DFT results

Q: What does HSEsol give for ordered Sr0.5Ca0.5TiO3 (Fm-3m) (remark: doubtful: it includes the strain energy of another functional's geometry)?
A: The energy of mixing from SrTiO3 and CaTiO3 in the Pm-3m structure is 2.337 meV/atom.